{"compound": "4H-carborundum", "system": "Mg incorporated on the Si sublattice neighboring O incorporated on the C sublattice, 4H polytype, charge -1, spin 1/2, on the hexagonal site of C and the quasi-cubic site of Si, about Cs symmetry, nucleus: C with 4 Si at 1.88 to 1.90 Å, 3.57 Å from the atom with the most spin", "method": "hybrid DFT (HSE06)", "carbon-13 contact hyperfine coupling [MHz]": 14.6, "¹³C anisotropic hyperfine parameter b (A∥ = a + 2b) [MHz]": 0.26, "spin-up minus spin-down electron count in the atom's Voronoi cell [electrons]": 0.003, "integrated s spin density inside the atomic PAW sphere [electrons]": 0.002}